Computed values

Hf2TiN (Immm) was studied in r2SCAN, where its mean Bader charge (Hf) equals 0.68 e, its mean Bader charge (Ti) equals 0.76 e and its mean Bader charge (N) equals -2.12 e.